Within PBEsol, the polar Pca2₁ phase of ZrO₂ with 6.25 cat.% Mg and 6.25 cat.% W (stress-free, one quasi-random Zr28Mg2W2O64 cell) (remark: not checked against measurements) is found to have a mean high-frequency relative permittivity of 5.56.